We ran DFT (PBEsol) on the Ag-Al compound Ag₄Al₃ in Immm ((001) in-plane biaxial strain of +2%, no out-of-plane cell relaxation) and found that its lowest optical phonon at the zone centre (negative if imaginary) is 48.23 cm⁻¹. We ran DFT (r2SCAN) on B₂NP in P4̄m2 (ε_biax = +1.2% in the (110) plane) (remark: without LO-TO splitting) and found that its top optical phonon is 970 cm-1. When Zn₃Be₃Se₅Te in P3m1 is calculated with PET-OMAD-S (machine-learned potential), the shear modulus (Hill average) is 34.55 GPa, the Young's modulus (Hill average) is 88.16 GPa, the elastic constant C11 is 115.8 GPa, the elastic constant C12 is 41.68 GPa, the elastic constant C13 is 35.52 GPa and the elastic constant C33 is 133.1 GPa. When Ta3NbAsBi3 in Cm is calculated with MS1 (remark: doubtful: it includes the strain energy of another functional's geometry), the energy of formation is 0.20 eV/atom. When the Rb-In-Pb-Sn compound Rb₂In₂PbSn in P4mm (shear strain of +3.6% between the [001] and [110] directions) is calculated with hybrid DFT (HSE06), the energy relative to the unstrained cell is 1.032 meV/atom and the shear stress is 0.254 GPa. We ran hybrid DFT (HSE06) on RbKAuP (rubidium potassium gold phosphide) in Ama2 (remark: doubtful) and found that its hole mass (harmonic mean over directions) is 1.698 m_e. We ran SevenNet-l3i5+D3(BJ) (machine-learned potential) on Gd₃CuO₆ (gadolinium copper oxide) in P1̄ and found that its bulk modulus is 130 GPa. When ordered Sr₀.₈Ba₀.₂S in I4/mmm (constrained to the Sr₄PbS₅ lattice) is calculated with DFT (r2SCAN), the calculated band gap is 2.63 eV. We ran DFT (LDA) on ScIn₂Ga₂N₅ (scandium indium gallium nitride) in Imm2 and found that its mean electron mass is 0.16 m_e. When Cs₂SrF₄ (cesium strontium fluoride) in I4/mmm (under 1 GPa) is calculated with r2SCAN+D4, the volume is 23.1 Å³/atom. When the Ni-Ag-In compound NiAgIn in Imma is calculated with PBEsol+DMFT, the largest lasting moment of a d shell in the paramagnet is 0.073 μB, the largest instantaneous moment of a d shell is 0.967 μB and the mass enhancement of the quasiparticles is 1.294. When the Hf-Ir-Co compound HfIrCo₄ in F4̄3m is calculated with DFT (PBEsol), the net moment is 1.00 μB/atom. We ran DFT (r2SCAN) on HfV2Rh9 in P-3m1 and found that its lowest optical phonon at the zone centre (negative if imaginary) is 88.25 cm⁻¹. When the W-Ru-Pt compound W₂Ru₃Pt₃ in P6̄m2 is calculated with DFT (PBEsol), the elastic constant C33 is 629.3 GPa, the elastic constant C44 is 158.6 GPa, the Poisson's ratio (Hill average) is 0.295, the longitudinal speed of sound in a polycrystal is 5.483 km/s, the transverse speed of sound in a polycrystal is 2.958 km/s and the elastic Debye temperature is 404.3 K. When Cd2Hg2ZnSe5 in Cm (+1.5% biaxial strain in the (001) plane, other dimensions held) is calculated with r2SCAN+SOC, the calculated band gap is 0.23 eV. We ran hybrid DFT (HSE06) on YMn₂GeSi in I4mm and found that its density of states within about 0.2 eV of the Fermi level is 0.239 states/eV per atom, its spin polarisation near the Fermi level is -29.22 % and its largest spin moment on one atom is 3.996 μB.